First-principles data

The etch step (*Si)SiF3 + HF(g) → *SiH + SiF4(g) (HF breaking the last Si-Si back bond; once the site has reacted with 2 F2) on Si(111) with a full layer of F, one on each top Si atom (surface area of 1.15 nm² per cell) was studied in transition-state theory on ωB97M-V//r2SCAN+rVV10 with a CCSD(T) cluster correction (remark: r2SCAN+rVV10 missed its lab check on barriers; a lower path may exist; an adsorbed atom starts beneath the surface), where its log10 of the rate of crossing the barrier in s⁻¹ (from the gas at 1 Torr, per free site, 25 °C) equals -24.3, its log10 of the rate of crossing the barrier in s⁻¹ (from the gas at 1 Torr, per free site, 250 °C) equals -12.7, its log10 of the rate of crossing the barrier in s⁻¹ (from the gas at 1 Torr, per free site, 600 °C) equals -6.5, its log10 of the rate constant of crossing the barrier in s⁻¹ (from the adsorbed state, 25 °C) equals -17.4 and its log10 of the rate constant of crossing the barrier in s⁻¹ (from the adsorbed state, 250 °C) equals -4.6.
Within transition-state theory on HSE06-D3(BJ)//r2SCAN+rVV10 with a CCSD(T) cluster correction, the etch step (*O)3Si(OCH3) + HF(g) → (*O)2SiF(OCH3) + *OH (HF breaking the Si-O back bond) on OH-terminated SiO2(101) (α-cristobalite, single silanols, 4.9 OH nm⁻²) (simulation cell of 1.63 nm²) (remark: r2SCAN+rVV10 missed its lab check on barriers) is found to have a log10 of the rate of crossing the barrier in s⁻¹ (from the gas at 1 Torr, per free site, 250 °C) of -8.3, a log10 of the rate of crossing the barrier in s⁻¹ (from the gas at 1 Torr, per free site, 600 °C) of -4.0, a log10 of the rate constant of crossing the barrier in s⁻¹ (from the adsorbed state, 25 °C) of -16.2, a log10 of the rate constant of crossing the barrier in s⁻¹ (from the adsorbed state, 250 °C) of -3.9 and a log10 of the rate constant of crossing the barrier in s⁻¹ (from the adsorbed state, 600 °C) of 2.7.